Computed values

SiH2Cl(ads) → SiH2(ads) + Cl(ads) on Si-terminated tetragonal MoSi2(112)
functional: RPBE//rev-vdW-DF2
remark: the saddle is mainly another motion than the bond's breaking
activation barrier relative to the adsorbed reactant: 0.85 eV

aqueous cleavage of the Zn-O bond of Zn(OH)(H2O)2-OIn(OH)2(H2O) (a cluster model of an oxide of In, Ga, Zn or Sn, such as IGZO or ITO) by oxalic acid, 3 extra explicit H2O, [etchant] = 1 M, incoming ligand coordinates to the metal first
functional: LC-ωPBE-D3(BJ)/SMD//B3LYP-D4
remark: this method missed its lab check; the change with temperature is unreliable; rough, as its top isn't a saddle; the metal has fewer neighbors than in many solids, so may react far more easily than its film; the metal may hold too few waters; ωB97M-V's barriers on metals are below measured ones; forms with a further bridge, which can be much lower, were left out
log10 of the per-bond transition state theory rate in s⁻¹ at 80 °C in 1 M etchant: 7.4

2H-tungsten diselenide in P63/mmc, No. 194, chromium-on-tungsten substitution (CrW)
functional: G0W0 from r2SCAN + r2SCAN+rVV10 relaxation energies
remark: a lower state may be missing; less sure for a partly filled d or f shell; not converged with the cell's size; not checked against measurements
acceptor ionization energy (-/0): 1.27 eV

reaction Ti(N(CH3)2)4* + H* → Ti(N(CH3)2)3* + HN(CH3)2* on Si-terminated TiSi(210) (axes b < c < a)
functional: rev-vdW-DF2
remark: this method puts whole depositions too far uphill
surface reaction energy ΔE, each adsorbate in its own cell: -1.27 eV

CH4 adsorbed on Si-terminated NiSi2(111)
functional: detailed balance with unit sticking on rev-vdW-DF2
remark: this method missed its lab check on binding energies
log10(k_des/s⁻¹) at 200 °C: 11.3
log10(k_des/s⁻¹) at 300 °C: 11.3
log10(k_des/s⁻¹) at 400 °C: 11.3

hafnia (HfO2) in P21/c, No. 14, tensile loading ∥ [100], lateral and shear stresses relaxed, baddeleyite structure, a < b < c, monoclinic angle β = 100°
functional: RPBE
remark: the same calculation in r2SCAN missed its lab check; the crystal gives way abruptly
theoretical tensile strength, taken at the first true-stress peak: 18.2 GPa

gaseous IrF(CO)2⁻, doublet, anion of: dicarbonylfluoroiridium
functional: ωB97X-D3(BJ)
zero point energy (ZPE): 0.477 eV
harmonic wavenumber of the lowest-frequency vibration: 76 cm⁻¹
largest harmonic wavenumber: 2004 cm⁻¹

α-cristobalite SiO2(101) with 4.9 single silanols per nm², N atom (in a molecule with no bond to the surface; bonded to H, C and Si; accepting an H bond from O, donating an H bond to O; one of 2 alike) of intact adsorbed SiH2(NHtBu)2, coverage 0.61 per nm²
functional: r2SCAN+rVV10
d_N-H: 1.02 Å
d_N-C: 1.49 Å
d_N-Si: 1.73 Å
H···A hydrogen-bond length (accepted from O): 1.87 Å
d(H···O) of the donated H-bond: 2.10 Å
height above the topmost non-hydrogen atom of the adsorbate-free surface: 1.8 Å

3C-SiC (F-43m) containing 1.5×10²¹ cm⁻³ of substitutional B_C (3.12% of the C sublattice), periodically repeated neutral dopants, lattice constants fixed at the undoped r2SCAN values, no SOC
functional: TASK on r2SCAN geometries
remark: not checked against measurements; its carriers are neither clearly free nor bound; the valence band edge is ill-defined
theoretical average position of the spin-majority impurity-derived gap band with respect to the valence band top: 0.10 eV
theoretical lower edge of the majority-spin in-gap impurity band relative to the VBM: -0.11 eV
theoretical energy above Ev of the top of the majority-spin impurity band in the band gap: 0.25 eV
electron filling of the in-gap majority-spin dopant band: 89 %
B contribution to the majority-spin impurity band in the band gap: 14 %
contribution from the neighbours of B to the impurity band in the band gap (majority spin): 14 %

Se-site Ni in free-standing InSe single layer
functional: DFT-HSE06
remark: the same atoms are lower as another defect; such sites, shapes and spins missed their lab check
net spin magnetic moment (q = -1): 1 μ_B
d(Ni–In) to the nearest neighbour at q = -1: 2.52 Å
q_Bader(Ni), charge state -1: -0.12 e

unsupported 5-cation-layer ZrO2 (110) slab cleaved from the tetragonal P42/nmc phase, Miller indices referred to a 3.6 × 3.6 × 5.2 Å cell, clean surface, symmetry-constrained
functional: r2SCAN on r2SCAN+rVV10 geometries
remark: not checked against measurements
energy of the parent bulk crystal relative to the bulk monoclinic (P21/c) phase: 79.8 meV per cation

amorphous InGaZnO4 of low density (5.24 g/cm³), O atom (bonded to 1 Ga and 2 Zn at 1.86 to 1.96 Å), defect-free, quenched sample 3
functional: DFT-r2SCAN
remark: such values missed their lab check; a learned potential made the glass
C_Q (e²qQ/h) of ¹⁷O: 4.42 MHz
EFG asymmetry parameter η: 0.31

anatase cell of 8 TiO2 units with 1 La and 1 Sb occupying Ti positions, lowest-energy configuration found, relaxed to zero stress, space group P1, parent anatase axes with a ≤ b, single domain at 0 K and constant strain
functional: DFT (LDA)
remark: the same calculation in r2SCAN+rVV10 missed its lab check; the cell is polar, so this may be a frozen ferroelectric's response
lowest eigenvalue of ε(0): 19.1
median eigenvalue of the static permittivity tensor εs: 30.1
max. principal static k-value: 69.8

cubic zinc-blende AlN with 58.3% of the cations substituted by Sc, zero stress, one Sc28Al20N48 special quasirandom structure (SQS)
functional: DFT (LDA)
remark: not checked against measurements
energy relative to the rock salt phase: 334.2 meV per formula unit

bare W(110), reaction Mo(NtBu)2(NMe2)2 → Mo(NtBu)2(NMe2)* + NMe2* (Mo(NtBu)2(NMe2)2 = bis(tert-butylimido)bis(dimethylamido)molybdenum) at a full inhibitor layer of (dimethylamino)trimethylsilane (bound by SiMe3(NMe2) → SiC5H14N* + ½ H2; 2.0 per nm²), 1.48 nm² cell
functional: rev-vdW-DF2//r2SCAN+rVV10
remark: not checked against measurements; an unconfirmed saddle; the inhibitors move aside, over an unknown barrier
transition-state energy relative to the separated reactants: 2.10 eV
shift of the transition-state energy by the inhibitor, inhibited less uninhibited surface, each at its best site: 6.85 eV

dimerized Si(100)-(2×1) surface saturated with one H atom per dimer atom, reaction RuCpEt(CO)2 → Ru(C5H5)(CO)2* + Et* (opening one of the surface's Si-Si bonds; RuCpEt(CO)2 = dicarbonyl(cyclopentadienyl)(ethyl)ruthenium), 1.18 nm² periodic slab model
functional: optB88-vdW//r2SCAN+rVV10
remark: not checked against measurements
ΔE_rxn (separated reactants → adsorbed products): -1.44 eV